First-principles data

Compound  Symmetry  Case  Method  Remark  Surface energy [J/m²]
Mg2AlAsN4(230) slab  Pmn21  -  r2SCAN  -  1.64
Cd2ZnSe3  Imm2  (132) surface  r2SCAN  -  0.38
BaWN3(100) slab  P21/c  -  r2SCAN  may be polar  0.62
Na2Ga7Ge(101) slab  P-4m2  -  r2SCAN  -  0.61
Ca2ZnGe2O7(102) slab  P-421m  -  r2SCAN  -  0.95
HfZr2Si2(301) slab  P4/mbm  -  r2SCAN  -  2.22
PrTl2  Cmmm  (041) surface  r2SCAN  -  0.81
dichromium triselenide(0001) slab  P-31c  -  r2SCAN  -  0.62
niobium iron antimonide half-Heusler(110) slab  -  no spin  r2SCAN  -  2.12
Ag2PbCdTe3S(221) slab  Cm  -  r²SCAN+rVV10  -  0.41
Li2CdI4  Pnma  (211) surface  r²SCAN+rVV10  perhaps lowered by a distortion  0.25
Zr6FeSn2(11-20) slab  P-62m  -  r2SCAN  -  1.57